When Y8AsP3Sb4 [I4/mmm] is calculated with r²SCAN+SOC, the mean atomic volume is 26.7 Å3/atom.